First-principles data

- V_O+H complex in a-InSnO with In:Sn = 1:1, charge state -1, H bonded to In (1.84 Å) and Sn (1.96 Å), closest O 2.49 Å away from H: r²SCAN (remark: a learned potential made the glass; this method's wavenumbers just missed their lab check) maximum harmonic vibrational wavenumber of H 1461 cm^-1, Bader charge on H -0.46 e